First-principles data

compound  symmetry  method  density of electronic states at εF [per eV per atom]
Y12Ni6Sn  Im-3  r2SCAN  0.86
Y6AlTe5  C2/m  r2SCAN+rVV10  0.43
TmCoC2  Amm2  r2SCAN  0.36
HfAu4  Pnma  r2SCAN  0.31